[r2SCAN + SOC] trigonal YSrRbCl6 (#163): valence-band spin splitting = 0.00 meV, valence-band spin-splitting constant = 0.00 eV Å, spin splitting of the conduction band = 0.00 meV, spin-splitting coefficient αCB = 0.00 eV Å
[r2SCAN + SOC] monoclinic telluric acid (H6TeO6): valence-band spin splitting = 0.00 meV, valence-band spin-splitting constant = 0.00 eV Å, spin splitting of the conduction band = 0.00 meV, spin-splitting coefficient αCB = 0.00 eV Å
[r2SCAN + SOC] C4H6N2OS (P212121): valence-band spin splitting = 1 meV, spin splitting of the conduction band = 0.00 meV
[r2SCAN + SOC] triclinic Ti2KH2F11 (#2): valence-band spin splitting = 0.00 meV, valence-band spin-splitting constant = 0.00 eV Å, spin splitting of the conduction band = 0.00 meV, spin-splitting coefficient αCB = 0.00 eV Å
[r2SCAN + SOC] orthorhombic ZnCd2O3 (#44): valence-band spin splitting = 2 meV, valence-band spin-splitting constant = 0.30 eV Å, spin splitting of the conduction band = 0.00 meV, spin-splitting coefficient αCB = 0.12 eV Å
[r2SCAN + SOC] monoclinic C13H19N3O5 (#4): valence-band spin splitting = 0.00 meV, spin splitting of the conduction band = 0.00 meV
[r2SCAN + SOC] hexagonal Cu6GeWS8 (#186): valence-band spin splitting = 0.00 meV, valence-band spin-splitting constant = 0.06 eV Å, spin splitting of the conduction band = 0.00 meV
[r2SCAN + SOC] orthorhombic NbO2F (#19): valence-band spin splitting = 3 meV, spin splitting of the conduction band = 33 meV, spin-splitting coefficient αCB = 0.31 eV Å
[r2SCAN + SOC] tetragonal ordered Ba0.5Sr0.5AgTeF (#99): valence-band spin splitting = 0.00 meV, spin splitting of the conduction band = 0.00 meV, spin-splitting coefficient αCB = 0.12 eV Å
[r2SCAN + SOC] triclinic C12H8IN3 (#2): valence-band spin splitting = 0.00 meV, valence-band spin-splitting constant = 0.00 eV Å, spin splitting of the conduction band = 0.00 meV, spin-splitting coefficient αCB = 0.00 eV Å
[r2SCAN + SOC] CeP2O6F2 (P-3m1): valence-band spin splitting = 0.00 meV, valence-band spin-splitting constant = 0.00 eV Å, spin splitting of the conduction band = 0.00 meV, spin-splitting coefficient αCB = 0.00 eV Å
[r2SCAN + SOC] orthorhombic WK3OS3Cl (#29): valence-band spin splitting = 0.00 meV, spin splitting of the conduction band = 0.00 meV
[r2SCAN + SOC] monoclinic Fe3Se4S2 (#6): valence-band spin splitting = 2 meV, spin splitting of the conduction band = 0.00 meV
[r2SCAN + SOC] orthorhombic SnScAgS4 (#74): valence-band spin splitting = 0.00 meV, valence-band spin-splitting constant = 0.00 eV Å, spin splitting of the conduction band = 0.00 meV, spin-splitting coefficient αCB = 0.00 eV Å
[r2SCAN + SOC] tetragonal ordered Sr0.5Ca0.5CdF4 (#119): valence-band spin splitting = 5 meV, spin splitting of the conduction band = 0.00 meV
[r2SCAN + SOC] K3MoO3(PO4) (C2/m): valence-band spin splitting = 0.00 meV, valence-band spin-splitting constant = 0.00 eV Å, spin splitting of the conduction band = 0.00 meV, spin-splitting coefficient αCB = 0.00 eV Å
[r2SCAN + SOC] hexagonal ordered Na3Sb0.5P0.5 (#187): valence-band spin splitting = 0.00 meV, spin splitting of the conduction band = 0.00 meV
[r2SCAN + SOC] tetragonal P2O5 (#92): valence-band spin splitting = 0.00 meV, spin splitting of the conduction band = 0.00 meV
[r2SCAN + SOC] orthorhombic Hf3O3N2 (#36): valence-band spin splitting = 29 meV, spin splitting of the conduction band = 0.00 meV, spin-splitting coefficient αCB = 0.08 eV Å
[r2SCAN + SOC] Rb2Li2SeS (P4mm): valence-band spin splitting = 0.00 meV, spin splitting of the conduction band = 0.00 meV
[r2SCAN + SOC] MgScGaS4 (Pnma): valence-band spin splitting = 0.00 meV, valence-band spin-splitting constant = 0.00 eV Å, spin splitting of the conduction band = 0.00 meV, spin-splitting coefficient αCB = 0.00 eV Å
[r2SCAN + SOC] orthorhombic CdS2O4As2F12 (#43): valence-band spin splitting = 0.00 meV, spin splitting of the conduction band = 0.00 meV
[r2SCAN + SOC] trigonal AgIrRb2H6 (#164): valence-band spin splitting = 0.00 meV, valence-band spin-splitting constant = 0.00 eV Å, spin splitting of the conduction band = 0.00 meV, spin-splitting coefficient αCB = 0.00 eV Å
[r2SCAN + SOC] orthorhombic LiNO3·3H2O (#63): valence-band spin splitting = 0.00 meV, valence-band spin-splitting constant = 0.00 eV Å, spin splitting of the conduction band = 0.00 meV, spin-splitting coefficient αCB = 0.00 eV Å